DFT results

According to r2SCAN shifted to the HSE06 gap, KNa2YSi6O15 (Imma, No. 74) has a n∞ of 1.55, a high-frequency dielectric constant of 2.39, a n at 589 nm of 1.56, a birefringence in the long-wavelength limit of 0.007, a birefringence Δn at 589 nm of 0.007 and a Vd of 75.

At the r2SCAN+rVV10 level, Na2Tl2P2S6 (C2/m, No. 12) shows a volume of 25.2 Å³/atom.